With r2SCAN+rVV10, we obtain for Cs₂AsH (space group Cmcm, no. 63) a stiffness coefficient c11 of 18.3 GPa, a stiffness coefficient c12 of 6.5 GPa, a stiffness coefficient c13 of 10.3 GPa, a stiffness coefficient c22 of 17.6 GPa, a stiffness coefficient c23 of 6.6 GPa and a stiffness coefficient c33 of 18.3 GPa.
Calculations on InTe₂ (space group C2/m, no. 12) with r2SCAN+rVV10 yield an electric field gradient (EFG) Vzz at indium nuclei of 5.69 ×10²¹ V/m², a (Vxx − Vyy)/Vzz at the In site of 0.09, a magnitude of the In quadrupole coupling constant of 106 MHz and a max. NQR freq. (In) of 17.7 MHz.
With r2SCAN, we obtain for GdTl (space group P4/mmm, no. 123) a CIE 1976 lightness of 78, an a* of -4, a b* coordinate in CIELAB colour space of 1 and a C*ab of 4.
With r2SCAN, we obtain for HfNi₄B₄ (space group P4₂/nmc, no. 137) an ε1 at 633 nm of 0.47 and an ε2 at 633 nm of 23.
With r2SCAN, we obtain for Sc₄AgInGa₂ (space group R-3m, no. 166) a mean interband ε″ (800–2500 nm) of 23.
With r2SCAN+rVV10, we obtain for CsKHgS₂ (space group Cmme, no. 67) a hole effective mass along [010] of 2.0 mₑ, a c-axis hole mass mh,c of 5.3 mₑ and a hole effective mass along the a axis of 5.9 mₑ.
With r2SCAN+rVV10, we obtain for C₁₈H₁₄Cl₂CoN₄ (space group Pc, no. 7) a NN C–H separation of 1.08 Å, a NN C–N separation of 1.34 Å, a minimum C–C interatomic distance of 1.38 Å, a NN Co–N separation of 1.99 Å and a NN Co–Cl separation of 2.23 Å.
Calculations on CrTiF6 (space group P-1) with HSE06 yield a max abs(m) in Cr atomic spheres of 2.44 μ_B and a max abs(m) in Ti atomic spheres of 0.72 μ_B.
Calculations on Pd₅Te₂ (space group C2/m, no. 12) with r2SCAN yield a total DOS at the Fermi energy calculated with SOC of 0.53 per eV per atom.
Calculations on Fe6GaGe (space group P-6m2) with r2SCAN yield an interband imaginary permittivity ε″ at 0.5 eV of 78, an interband imaginary permittivity ε″ at 0.75 eV of 45, an interband imaginary permittivity ε″ at 1 eV of 33, an interband imaginary permittivity ε″ at 1.25 eV of 22, an interband imaginary permittivity ε″ at 1.5 eV of 23 and an interband imaginary permittivity ε″ at 2 eV of 22.
With r2SCAN, we obtain for NiAs-type NbS an interband imaginary permittivity ε″ at 0.5 eV of 63, an interband imaginary permittivity ε″ at 0.75 eV of 43, an interband imaginary permittivity ε″ at 1 eV of 38, an interband imaginary permittivity ε″ at 1.25 eV of 21, an interband imaginary permittivity ε″ at 1.5 eV of 21 and an interband imaginary permittivity ε″ at 2 eV of 19.
With r2SCAN, we obtain for KAg₂RhF₆ (space group R-3, no. 148) a r²SCAN energy gap without spin-orbit interaction of 2.11 eV.